Computed values

r2SCAN predicts that ZrCuGa (F$\bar{4}$3m) has a density of states N(E) averaged over approximately E$_F$ ± 0.2 eV of 0.070 states/eV per atom.
MS-PBEl gives CrB-type YCo a density of states N(E) averaged over approximately E$_F$ ± 0.2 eV of 0.976 states/eV per atom and a mean magnitude of the group velocity on the Fermi surface of 1.800 10⁵ m/s.
HSE06 gives Ge$_2$Se$_3$ (R$\bar{3}$m) a density of states N(E) averaged over approximately E$_F$ ± 0.2 eV of 0.370 states/eV per atom.
r2SCAN+SOC predicts that B2 CoFe (Pm-3m) has a density of states N(E) averaged over approximately E$_F$ ± 0.2 eV of 0.362 states/eV per atom, a max. atomic spin moment m$_s$ of 3.038 Bohr magnetons and a maximum absolute local orbital moment of 0.060 Bohr magnetons. When it is measured, the ordered moment is 2.9 μB (for Fe, ordered alloy, neutron diffraction and magnetometer).
LDA predicts that MoIrNiZn (I$\bar{4}$m2) has a density of states N(E) averaged over approximately E$_F$ ± 0.2 eV of 0.754 states/eV per atom and a mean magnitude of the group velocity on the Fermi surface of 2.705 10⁵ m/s.
r2SCAN gives Ag$_2$PbTe$_3$ (Imm2) a density of states N(E) averaged over approximately E$_F$ ± 0.2 eV of 0.303 states/eV per atom.
HSE06 gives Ag$_2$SiSn (P4/mmm) (on the lattice of Ag2GaSn) a density of states N(E) averaged over approximately E$_F$ ± 0.2 eV of 0.312 states/eV per atom.
optB86b-vdW gives Mg$_5$InSi (P4/mmm) (remark: doubtful: the k-mesh, or the interpolation on it, may be too coarse) a density of states N(E) averaged over approximately E$_F$ ± 0.2 eV of 0.341 states/eV per atom.
r2SCAN gives TiSnPtSe6 (P3m1) a density of states N(E) averaged over approximately E$_F$ ± 0.2 eV of 0.137 states/eV per atom.
AM05 predicts that MgZr$_3$ (Pm$\bar{3}$m) has a density of states N(E) averaged over approximately E$_F$ ± 0.2 eV of 1.131 states/eV per atom.
r2SCAN gives LaIrSb (P63/mmc) (on the lattice of LaNiSb) a density of states N(E) averaged over approximately E$_F$ ± 0.2 eV of 0.928 states/eV per atom, a Drude ħω_p (rms average over x, y and z) of 4.360 eV, an intraband plasma frequency ω$_p$ (E ∥ ab) of 4.722 eV, a Drude ħω_p (c-axis component) of 3.526 eV, a mean ρ$_0$ × λ over crystal directions of 11.66 10⁻¹⁶ Ω m² and a ρλ figure of merit for basal-plane transport of 10.78 10⁻¹⁶ Ω m².
OFR2 gives Zr3ScAu4 (I4mm) a density of states N(E) averaged over approximately E$_F$ ± 0.2 eV of 0.607 states/eV per atom.